At the HSE06 level, a S-for-Te substitution (STe) (site 4 of 6) in trigonal CdHgTe2 [P3m1] (1 in 24) (remark: doubtful: it includes the strain energy of another functional's geometry) shows an energy of substitution of 0.37 eV.